Simulation summary

Compound & Symmetry & Case & Theory & Result \\
\hline
Nb2MnIn & P4/mmm & -1.5% biaxial strain in the (001) plane & DFT-LDA & density of states within about 0.2 eV of the Fermi level 0.783 states/eV per atom; mean Fermi velocity 3.286 10⁵ m/s \\
YLuAu6 & Pmm2 & -0.75% uniaxial strain along [001] & r²SCAN & density of states within about 0.2 eV of the Fermi level 0.320 states/eV per atom; energy relative to the unstrained cell 0.353 meV/atom; uniaxial stress, positive in tension -0.840 GPa \\
Mo$_{3}$Pd$_{2}$ & I4/mmm, no. 139 & - & SCAN & density of states within about 0.2 eV of the Fermi level 0.827 states/eV per atom \\
InTi4SiC2 & P-6m2 & - & DFT-LDA & density of states within about 0.2 eV of the Fermi level 0.383 states/eV per atom \\